Calculated properties

## Ge(111) capped by a monolayer of F, one on each topmost Ge, etch step (*Ge)2GeF2 + Cl2(g) → (*Ge)GeClF2 + *GeCl (Cl2 breaking the Ge-Ge back bond; once the site has reacted with 1 F2), lateral cell area of 1.25 nm²
ωB97M-V//r²SCAN+rVV10 results
remark: r2SCAN+rVV10 missed its lab check on barriers; a lower path may exist; an adsorbed atom starts beneath the surface; its electronic state is in doubt; other bonds change too
backward reaction barrier: 2.75 eV

## (100)-oriented Si0.5Ge0.5 in the 2×1 dimer reconstruction with one chemisorbed Cl at every dimer atom, Hf atom (in C8H24HfN4; bonded to 4 N, and to Cl of the surface) of reacted Hf(NMe2)4 (turned into C8H24ClHfN4 (with Cl from the slab, on Si)), adsorbate coverage of 0.82 per nm²
PBEsol ΔSCF on r²SCAN+rVV10 geometries results
remark: not checked against measurements; one random arrangement of the alloy; other products may be lower; less sure for a transition metal in a compound
Hf 4f7/2 core-level shift referenced to Hf bound to 4 N in gaseous TDMAH: 0.44 eV

## sinoite (disilicon dinitride oxide), Mn_Si defect, charge -2, spin 5/2, about C1 symmetry, nucleus: Si with 1 O at 1.56 Å and 3 N at 1.75 Å, 3.13 Å from the atom with the most spin
HSE06 results
remark: the isotropic part lacks core polarization
isotropic hyperfine interaction with the ²⁹Si nucleus: -4.91 MHz
axial component b of the ²⁹Si hyperfine tensor (A∥ = a + 2b): -0.52 MHz

## clean GaN(10-10) surface, ordered monolayer of the sulfonic acid C8H18O3S (R-SO3H → RSO3* + H*, R = octyl, H* on a surface anion)
optB88-vdW on rev-vdW-DF2 geometries results
remark: this kind of calculation missed its lab check
coverage Γ of lowest E per molecule (tested at 2.43, 3.04 and 4.06): 3.04 molecules/nm²

## reaction CoCp(CO)2* → Co(CO)2* + (Cp)* on Si-terminated CoSi2(111) precovered with 6.1 Co per nm², simulation cell of 1.49 nm² in the surface plane
RPBE//rev-vdW-DF2 results
remark: DFT didn't follow the whole path; the clean surface's value is doubtful
coverage-induced shift of the transition-state energy from its clean-surface value, both relative to the gas phase: -1.44 eV

## adsorption of CO on fluorinated wurtzite ZnO(0001) carrying 5.6 bridging F per square nanometre, adsorbed without dissociation, 0.92/nm²
ωB97M-V//r²SCAN+rVV10 results
remark: not checked against measurements; the slab has an unscreened polarization field
adsorption energy, negative when adsorption is favourable: -0.37 eV

## low-cristobalite SiO2(101) (single-silanol coverage: 4.9 nm⁻²), band of the O-C stretch of CH3 bonded to O (one mode per cell) at the reacting site after the step O-H* + Hf(MeCp)2Me(OMe) → O-Hf(MeCp)Me(OMe)* + MeCpH, lateral cell size 1.6 nm²
rev-vdW-DF2 results
remark: such values missed their lab check in r2SCAN+rVV10; the product may have lower forms
harmonic vibrational wavenumber ν̃: 1102 cm-1

## V_Si defect in the near-interface region of SiO2-on-Si0.75Ge0.25(110) with Si0.75Ge0.25 pseudomorphically strained to Si, 0.8 Å into Si0.75Ge0.25 from interface 1, local environment 1 O + 3 Si
HSE06 results
remark: one site in one model
total spin magnetization in charge state -2: 0.00 μB
minimum O-Si distance across the vacancy (q = -2): 1.64 Å

## InGaZnO4 (IGZO) in P2/m, No. 10, Mg_Zn–N_O pair, cations ordered, O site, first shell of 2 Ga + 2 Zn with mean distance 1.99 Å, m_tot = 1 μB at q = +2 and 0 μB at q = +1, metastable (not lowest-energy) state at q = +1
HSE06 results
remark: one charge is never the lowest (negative U); the pair isn't bound at some charges; such energies were too low in their lab check
photon energy of vertical emission on electron capture at charge +2, if radiative: 0.24 eV
vertical absorption energy for exciting an electron from the defect at charge +1 to the conduction band: 2.83 eV
E_em^vert (h⁺ capture, initial q = +1): 0.19 eV
Franck-Condon photoionization energy for hole release from charge +2: 2.78 eV

## ordered Hf0.5Zr0.5O2 in Pc, No. 7, N_O–W_Hf pair, polar orthorhombic phase, Hf and Zr in alternate (001) planes, charge +3, on the O site with 2 Hf at 2.04 to 2.13 Å and 1 Zr at 2.17 Å, atom: O with 1 N at 1.47 Å, 1 Hf at 2.20 Å, 1 W at 2.22 Å and 1 Zr at 2.41 Å, 1.5 Å from the defect
r²SCAN ΔSCF results
remark: such values missed their lab check
O 1s binding energy shift with respect to the corresponding site in the pristine bulk: 3.03 eV
O 1s XPS chemical shift vs. the mean of all oxygen sites in the defect-free crystal: 2.81 eV
O 1s initial-state CLS vs. the equivalent site in defect-free bulk: 3.18 eV
final-state contribution to the O 1s core-level shift relative to the same site in the perfect crystal: -0.15 eV

## reaction 12 CoSi2(s) + Co(Me-amd)2(g) → Si3N4(s) + 13 CoSi(s) + 8 SiC(s) + 9 H2(g), Me-amd: N,N'-dimethylacetamidinate
RPBE//rev-vdW-DF2 results
remark: this method missed its lab check, putting depositions too far uphill
Gibbs reaction energy at 200 °C, all gases at 1 bar each: -12.03 eV
Gibbs reaction energy at 300 °C, all gases at 1 bar each: -12.67 eV
Gibbs reaction energy at 400 °C, all gases at 1 bar each: -13.31 eV

## interstitial Ni in amorphous Ta3N5, ground-state site in each structural model, averaged over models
DD-PBE0 on r²SCAN geometries results
remark: not checked against measurements; a learned potential made the glass; charge or spin leaves the guest in some cells; an electronic state is unsure
ε(+/0) − E_v: 1.43 eV